optB86b-vdW run on antiparallel bilayer of H-MoTe2 in AbA AcA stacking, atomic planes listed from the bottom, A/B/C for anions and a/b/c for cations (remark: not checked against measurements; sensitive to the choice of valence shells) finished: E − E(AbA BaB) = 100.01 meV per unit cell, interlayer distance between facing atomic planes = 4.136 Å
DFT-LDA run on a bilayer of MoSSe (Se-Mo-S from the bottom) on MoSSe (S-Mo-Se from the bottom) in AbA AcA stacking, sites lettered from the bottom, anions in capitals (remark: not checked against measurements) finished: E − E(AbA BaB) = 72.39 meV per unit cell, interlayer distance between facing atomic planes = 3.770 Å
r²SCAN+rVV10 run on bilayer of WSSe (S-W-Se from the bottom) on MoSSe (Se-Mo-S from the bottom) in AbA CbC stacking, atomic planes listed from the bottom, A/B/C for anions, layers strained to share one in-plane unit cell (remark: not checked against measurements) finished: E − E(AbA BaB) = 11.01 meV per unit cell, interlayer distance between facing atomic planes = 3.126 Å, change in electrostatic potential from the bottom vacuum to the top vacuum = 11.6 mV, in-plane rigid-layer mode frequency = 14.7 cm⁻¹, rigid-layer LBM frequency = 27.6 cm⁻¹, transferred electron density Δn (bottom layer → top layer) = -1.07 ×10¹² cm⁻²